formula  symmetry  case  method  Fe site moment, m(Fe) [μB]
zirconium boride (ZrB2)  P6/mmm  one extra Fe atom, having taken the site of one B, which it pushed off  RPBE on r2SCAN geometries  0.67